Simulation summary

Within r2SCAN, the perfect 60° dislocation in ZnS (space group F-43m) (Burgers vector 1/2⟨110⟩, line along ⟨110⟩, glide plane (111), core structure: glide set, with a 5/7 ring and a single period, dipole array with cores 19 Å apart) (remark: not checked against measurements; depends a little on where the elastic correction puts the line) is found to have a core energy (core radius b, mean of the S and Zn cores) of 0.574 eV/Å. The perfect a-type screw dislocation in the basal plane of AlN (space group P6₃mc, no. 186) (Burgers vector 1/3⟨11-20⟩, line along ⟨11-20⟩, core structure: glide set, reconstructed with a double period, dipole array with cores 15 Å apart) was studied in r2SCAN (remark: not checked against measurements), where its core energy (core radius b) equals 1.388 eV/Å, its line energy (core and elastic parts) equals 2.018 eV/Å, its prelogarithmic elastic factor equals 0.620 eV/Å and its excess volume per unit length equals 2.0 Å³/Å. Within r2SCAN, the intrinsic Frank partial in AsIn (space group F-43m, no. 216) (1/3⟨111⟩ partial dislocation, line along ⟨110⟩, fault in the (111) plane, core configuration of lowest energy found, periodic dipoles with 16 Å between cores) (remark: not checked against measurements; the cell has little or no gap, so it may not be converged; a split core, whose energy depends on the cell) is found to have a core energy (core radius b, mean of the As and In cores) of 0.578 eV/Å and a line energy (core, elastic and stacking fault parts, mean of the As and In cores) of 0.699 eV/Å. Within r2SCAN, the 90° Shockley partial dislocation on the basal plane in InN (space group P6₃mc, no. 186) (slip vector 1/3⟨1-100⟩, slip plane (0001), line sense along ⟨11-20⟩, minimum-energy core found, arrayed dipoles with a core-to-core spacing of 12 Å) (remark: not checked against measurements; the cell has little or no gap, so it may not be converged; a split core, whose energy depends on the cell; depends a little on where the elastic correction puts the line) is found to have a core energy (core radius b, mean of the In and N cores) of 0.412 eV/Å. Within r2SCAN, the 90-degree Shockley partial in AlSb (space group F-43m, no. 216) (Burgers vector 1/6⟨112⟩, line along ⟨110⟩, glide plane (111), core structure: glide set, with the double-period reconstruction, dipole array with cores 21 Å apart) (remark: not checked against measurements) is found to have a core energy (core radius b, mean of the Al and Sb cores) of 0.158 eV/Å, a line energy (core, elastic and stacking fault parts, mean of the Al and Sb cores) of 0.461 eV/Å, a prelogarithmic elastic factor of 0.138 eV/Å and an excess volume per unit length (mean of the Al and Sb cores) of 0.1 Å³/Å. The perfect dislocation of pure screw character in Ge (space group Fd-3m, no. 227) (Burgers vector 1/2⟨110⟩, line along ⟨110⟩, core structure: shuffle set, in the middle of a six-membered ring, dipole array with cores 19 Å apart) was studied in r2SCAN (remark: not checked against measurements; the cell has little or no gap, so it may not be converged), where its core energy (core radius b) equals 0.495 eV/Å and its line energy (core and elastic parts) equals 0.941 eV/Å. The 90° Shockley partial dislocation on the basal plane in GaN (space group P6₃mc, no. 186) (slip vector 1/3⟨1-100⟩, slip plane (0001), line sense along ⟨11-20⟩, minimum-energy core found, arrayed dipoles with a core-to-core spacing of 15 Å) was studied in r2SCAN (remark: not checked against measurements; a split core, whose energy depends on the cell), where its core energy (core radius b, mean of the Ga and N cores) equals 0.689 eV/Å and its line energy (core, elastic and stacking fault parts, mean of the Ga and N cores) equals 1.238 eV/Å. Within r2SCAN, the 30-degree Shockley partial in CdTe (space group F-43m, no. 216) (Burgers vector 1/6⟨112⟩, line along ⟨110⟩, glide plane (111), core structure: shuffle set, without the glide set's core column, dipole array with cores 21 Å apart) (remark: not checked against measurements; the cell has little or no gap, so it may not be converged) is found to have a core energy (core radius b, mean of the Cd and Te cores) of 0.349 eV/Å and a line energy (core, elastic and stacking fault parts, mean of the Cd and Te cores) of 0.453 eV/Å.